DFT results

| crystal | symmetry | theory | result |
|---|---|---|---|
| sodium vanadium oxyphosphate | Pnma, #62 | r2SCAN+U | mean Bader basin volume (Na) 7.5 Å³; mean Bader basin volume (V) 7.2 Å³; mean Bader basin volume (P) 2.8 Å³; mean Bader basin volume (O) 14.7 Å³ |
| Au7Cu2Pd3 | Fmmm, #69 | r²SCAN | mean Bader basin volume (Pd) 15.3 Å³; mean Bader basin volume (Cu) 11.4 Å³; mean Bader basin volume (Au) 17.5 Å³ |
| Pd2FeF8 | C2/m, #12 | r2SCAN+U | mean Bader basin volume (Fe) 7.3 Å³; mean Bader basin volume (Pd) 13.8 Å³; mean Bader basin volume (F) 13.2 Å³ |
| TiAgNa2F8 | Cmmm, #65 | r²SCAN | mean Bader basin volume (Na) 8.1 Å³; mean Bader basin volume (Ag) 17.0 Å³; mean Bader basin volume (Ti) 6.5 Å³; mean Bader basin volume (F) 15.9 Å³ |
| CuSbTe | P213 | r²SCAN | mean Bader basin volume (Cu) 14.4 Å³; mean Bader basin volume (Sb) 26.2 Å³; mean Bader basin volume (Te) 29.6 Å³ |
| ordered Nb3In0.5Ga0.5 | R-3, #148 | r²SCAN | mean Bader basin volume (Nb) 17.6 Å³; mean Bader basin volume (In) 20.4 Å³; mean Bader basin volume (Ga) 17.9 Å³ |
| InZn3Cu4La2 | P-4m2, #115 | r²SCAN | mean Bader basin volume (La) 22.8 Å³; mean Bader basin volume (Cu) 17.6 Å³; mean Bader basin volume (Zn) 17.2 Å³; mean Bader basin volume (In) 22.3 Å³ |
| LiNaGeBr4 | Imma, #74 | r2SCAN+rVV10 | mean Bader basin volume (Na) 9.0 Å³; mean Bader basin volume (Li) 4.0 Å³; mean Bader basin volume (Ge) 17.8 Å³; mean Bader basin volume (Br) 40.0 Å³ |
| ordered Mg0.25Cd0.75O | Cmmm, #65 | r²SCAN | mean Bader basin volume (Mg) 5.0 Å³; mean Bader basin volume (Cd) 13.6 Å³; mean Bader basin volume (O) 13.0 Å³ |
| AlPtLi2 | F-43m, #216 | r²SCAN | mean Bader basin volume (Li) 3.2 Å³; mean Bader basin volume (Pt) 37.9 Å³; mean Bader basin volume (Al) 9.9 Å³ |
| Sn3AuPt4La2 | P-4m2, #115 | r²SCAN | mean Bader basin volume (La) 22.6 Å³; mean Bader basin volume (Pt) 24.8 Å³; mean Bader basin volume (Au) 21.8 Å³; mean Bader basin volume (Sn) 19.3 Å³ |
| VAuAl | P4/nmm | r²SCAN | mean Bader basin volume (V) 13.3 Å³; mean Bader basin volume (Au) 23.3 Å³; mean Bader basin volume (Al) 9.4 Å³ |
| LaO2 | P-1, #2 | r²SCAN | mean Bader basin volume (La) 19.2 Å³; mean Bader basin volume (O) 15.0 Å³ |
| C14H12Br2O2 | P-1, #2 | r2SCAN+rVV10 | mean Bader basin volume (C) 9.4 Å³; mean Bader basin volume (H) 6.4 Å³; mean Bader basin volume (O) 15.1 Å³; mean Bader basin volume (Br) 34.5 Å³ |
| Al3Fe4Ti | P4/mmm, #123 | r²SCAN | mean Bader basin volume (Ti) 9.3 Å³; mean Bader basin volume (Fe) 17.4 Å³; mean Bader basin volume (Al) 6.6 Å³ |
| TlPd3H | Pm-3m, #221 | r²SCAN | mean Bader basin volume (Pd) 15.9 Å³; mean Bader basin volume (Tl) 17.8 Å³; mean Bader basin volume (H) 3.1 Å³ |
| HgRbTe | Imm2, #44 | r2SCAN+rVV10 | mean Bader basin volume (Rb) 28.4 Å³; mean Bader basin volume (Hg) 29.7 Å³; mean Bader basin volume (Te) 46.1 Å³ |
| Sc8P3Te4S | R-3m | r²SCAN | mean Bader basin volume (Sc) 11.5 Å³; mean Bader basin volume (P) 28.7 Å³; mean Bader basin volume (Te) 35.9 Å³; mean Bader basin volume (S) 26.7 Å³ |
| Tc3Ta5 | P4/mmm, #123 | r²SCAN | mean Bader basin volume (Ta) 15.3 Å³; mean Bader basin volume (Tc) 18.4 Å³ |
| C14H20CoN8O8 | P-1, #2 | r2SCAN+rVV10 | mean Bader basin volume (Co) 9.2 Å³; mean Bader basin volume (C) 9.6 Å³; mean Bader basin volume (O) 16.7 Å³; mean Bader basin volume (N) 13.4 Å³; mean Bader basin volume (H) 3.7 Å³ |
| C6H16Br4CuN2 | P-1 | r2SCAN+rVV10 | mean Bader basin volume (N) 10.0 Å³; mean Bader basin volume (H) 5.5 Å³; mean Bader basin volume (Cu) 13.7 Å³; mean Bader basin volume (C) 8.3 Å³; mean Bader basin volume (Br) 38.3 Å³ |
| Bi4CuNiLa2 | P-4m2, #115 | r2SCAN+rVV10 | mean Bader basin volume (La) 23.2 Å³; mean Bader basin volume (Ni) 15.9 Å³; mean Bader basin volume (Cu) 15.2 Å³; mean Bader basin volume (Bi) 32.8 Å³ |
| LaPu2O6 | Cm | r2SCAN+U | mean Bader basin volume (La) 17.1 Å³; mean Bader basin volume (Pu) 15.1 Å³; mean Bader basin volume (O) 12.6 Å³ |
| RuTa14Ti | Cmmm, #65 | r²SCAN | mean Bader basin volume (Ti) 11.0 Å³; mean Bader basin volume (Ta) 17.9 Å³; mean Bader basin volume (Ru) 21.0 Å³ |
| GaZnPdSc | F-43m, #216 | r²SCAN | mean Bader basin volume (Sc) 10.6 Å³; mean Bader basin volume (Pd) 20.9 Å³; mean Bader basin volume (Zn) 15.8 Å³; mean Bader basin volume (Ga) 16.3 Å³ |
| InPd2Y4Ge4 | C2/m, #12 | r²SCAN | mean Bader basin volume (Y) 16.0 Å³; mean Bader basin volume (Pd) 21.0 Å³; mean Bader basin volume (In) 28.2 Å³; mean Bader basin volume (Ge) 23.7 Å³ |
| GaNiSc2 | Fm-3m, #225 | r²SCAN | mean Bader basin volume (Sc) 11.4 Å³; mean Bader basin volume (Ni) 21.8 Å³; mean Bader basin volume (Ga) 24.3 Å³ |
| MgZn3Te4 | I-42m | r2SCAN+rVV10 | mean Bader basin volume (Mg) 7.5 Å³; mean Bader basin volume (Zn) 17.0 Å³; mean Bader basin volume (Te) 44.2 Å³ |
| PuBaF5 | P4/mmm, #123 | r2SCAN+U | mean Bader basin volume (Ba) 22.3 Å³; mean Bader basin volume (Pu) 17.3 Å³; mean Bader basin volume (F) 13.3 Å³ |
| La2Rh4PdAs3 | P-4m2 | r²SCAN | mean Bader basin volume (La) 20.4 Å³; mean Bader basin volume (Rh) 18.5 Å³; mean Bader basin volume (Pd) 17.4 Å³; mean Bader basin volume (As) 17.9 Å³ |
| Zr2MgSc3 | P4/mmm, #123 | r²SCAN | mean Bader basin volume (Sc) 16.0 Å³; mean Bader basin volume (Mg) 26.9 Å³; mean Bader basin volume (Zr) 33.8 Å³ |
| TaBa2O3N | Cmcm, #63 | r²SCAN | mean Bader basin volume (Ba) 23.8 Å³; mean Bader basin volume (Ta) 9.3 Å³; mean Bader basin volume (O) 14.6 Å³; mean Bader basin volume (N) 13.4 Å³ |